Ca2AuMg (P4/mmm) was studied in DFT (PBEsol), where its Debye temperature from elastic constants equals 217.1 K.